compound; space group; case; theory; result
Co2Fe3Mn2; C2/m; (110) slab, film 3.8 angstroms in thickness; DFT (PBEsol); E_vac − EF 4.80 eV
BiPd14Zr; P4/mmm; neutral V(Pd) defect (site 5 of 5), 32-atom supercell; r2SCAN meta-GGA; "average displacement of first-nearest-neighbor atoms away from the defect site -0.040 Å; maximum host-atom displacement 0.096 Å"